Crystal; Space group; System; Functional; Remark; Energy of substitution [eV]
Al₅PtIr₄; P4/mmm, tetragonal; Si-on-Al substitution (SiAl) (next to 8 Ir), sublattice concentration 1/20; PET-OMAD-S (machine-learned potential); -; 0.89
gamma2-Mn5Al8; R3m; In substituting for Al (next to 8 Al and 3 Mn), 1 in 16; MACE-MPA-0 (machine-learned potential); -; 1.12
ordered Ga₀.₇₅Al₀.₂₅P₀.₅Sb₀.₅; Cmm2, orthorhombic; Sn-on-Ga substitution (SnGa) (site 2 of 2), sublattice concentration 1/12; r2SCAN+rVV10; -; 1.42
L12 AuCu3; Pm-3m; Hf substituting for Au, 1 in 8; DFT-PBEsol; -; 0.06
Zn₄Cd₃Se₇; R3, rhombohedral; Cu-on-Cd substitution (CuCd), sublattice concentration 1/6; SevenNet-l3i5 (machine-learned potential); -; 1.24
Zn₆S₃Se₂Te; Cm, monoclinic; Cl-on-S substitution (ClS) (site 2 of 3), sublattice concentration 1/9; r2SCAN+D3(BJ); -; 1.85
Heusler FeCo₂Si; -; As-on-Fe substitution (AsFe), sublattice concentration 1/8; BEEF-vdW; doubtful: it includes the strain energy of another functional's geometry; 1.61
ordered K₂.₅Li₀.₅Sb; R3̄m, rhombohedral; Zn-on-Li substitution (ZnLi), sublattice concentration 1/4; DFT-PBEsol; doubtful; 0.87